First-principles data

formula & symmetry & theory & result \\
\hline
Au4Ag & I4/m & SevenNet-l3i5 (machine-learned potential) & shear modulus (VRH average) 14.26 GPa; Young's modulus (Voigt–Reuss–Hill average) 41.23 GPa; elastic stiffness c11 143.2 GPa; elastic stiffness c12 117.0 GPa; elastic stiffness c13 116.9 GPa; elastic stiffness c33 140.7 GPa \\
Ta6InSn & Pm-3 & SevenNet-l3i5 (machine-learned potential) & shear modulus (VRH average) 40.66 GPa; Young's modulus (Voigt–Reuss–Hill average) 113.2 GPa; elastic stiffness c11 277.8 GPa; elastic stiffness c12 122.1 GPa; elastic stiffness c44 25.50 GPa; Voigt-Reuss-Hill Poisson ratio ν$_{VRH}$ 0.392 \\